r2SCAN gives Li2AcAlS4 (I-42m) a bulk modulus of 60 GPa.
r2SCAN gives the LaPrFeN2 (110) surface (#62) a work function of 2.68 eV.
HSE06 predicts that LaMnSbO (#129) has a computed least direct gap of 1.44 eV.
Boltzmann equation in PET-MAD, on a structure that the potential relaxed and DFT didn't predicts that InGaO3 (#194) (temperature: 300) has a mean lattice thermal conductivity at 300 K by the Boltzmann equation in a learned potential of 22.70 W/(m K), a lattice thermal conductivity in its best direction at 300 K by the Boltzmann equation in a learned potential of 24.80 W/(m K), a lattice thermal conductivity in its worst direction at 300 K by the Boltzmann equation in a learned potential of 18.49 W/(m K), a ratio of the best direction's lattice thermal conductivity to the worst's at 300 K by the Boltzmann equation in a learned potential of 1.34, a mean lattice thermal conductivity with one isotope of each element at 300 K by the Boltzmann equation in a learned potential of 22.84 W/(m K) and a mean width of the phonons, as a share of their frequency, at 300 K by the Boltzmann equation in a learned potential of 1.50 %.
r2SCAN predicts that FeZn3 (#221) has a bulk modulus of 120 GPa.
r²SCAN+rVV10 gives the Na2PrAsSeS3 (101) surface (#4) (remark: 4f levels left out) an ionization energy of 4.78 eV.
r2SCAN gives the In2S (02-21) surface (#164) a work function of 3.73 eV.
r2SCAN gives Pa2Fe3Co (#63) a largest atomic moment of 2.64 μB, a magnetisation of 0.00 T, a size of the spin polarisation at Fermi level of 0.00 % and a lead of parallel spins over the best other order of -34 meV per magnetic atom.
r2SCAN predicts that Mg4ZnS5 (#160) (temperature: 300, grain: 20) has a lattice thermal conductivity along c at 300 K by the Boltzmann equation in r2SCAN of 9.87 W/(m K).
r2SCAN gives AcTaO4 (#61) an energy of formation of -3.39 eV/atom.
r2SCAN gives O3-NaTiO2 (R-3m) a ratio of the second-greatest to the greatest of the three principal plasma energies of 1, a share of sunlight that a flat surface absorbs of 67 %, a transmittance of daylight through a film 10 nm thick of 98 %, a plasmonic quality −ε1/ε2 at 633 nm of 0.00, a reflectance at 633 nm of 28 % and a contrast of the reflectance between polarisations at 633 nm of 28 points.
Boltzmann equation in r²SCAN+rVV10 predicts that Cs2W3Mo3Te3Se3 (P-6) (temperature: 300) has a mean lattice thermal conductivity in r2SCAN with dispersion forces at 300 K of 1.97 W/(m K), a lattice thermal conductivity in its worst direction at 300 K by the Boltzmann equation in r2SCAN of 0.42 W/(m K), a ratio of the best direction's lattice thermal conductivity to the worst's at 300 K by the Boltzmann equation in r2SCAN of 12.01, a mean width of the phonons, as a share of their frequency, at 300 K by the Boltzmann equation in r2SCAN of 1.28 % and a share of the lattice thermal conductivity that is tunnelling between modes at 300 K by the Boltzmann equation in r2SCAN of 3.80 %.